## ZrNiSi2 (Cmcm), (100) surface, 9.2 Å film
HISS results
work function: 4.40 eV

## Sn5Ge2Si5 (Pm)
rVV10 results
remark: doubtful: it includes the strain energy of another functional's geometry
formation energy: 0.18 eV/atom

## ordered Sn0.5Ge0.5Se, two-dimensional crystal
SG4 results
ionization potential: 4.03 eV

## As1 Sc1 Te1 Y1 (11-20) surface (R3m, #160), 4.0 Å film
HSEsol results
remark: doubtful: it includes the strain energy of another functional's geometry
surface energy: 1.02 J/m2